DFT results

Task: estimate the DFT (LDA) result for CoMo (space group #123) (under biaxial strain of +2% in the (001) plane, other dimensions fixed).
Answer: wavenumber of the lowest-lying optical phonon at the Brillouin zone centre (negative if imaginary) 168.9 cm⁻¹

Task: estimate the PET-MAD-S 1.6 (machine-learned potential) result for SnY2CaN (space group #123).
Answer: wavenumber of the lowest-lying optical phonon at the Brillouin zone centre (negative if imaginary) 122.3 cm⁻¹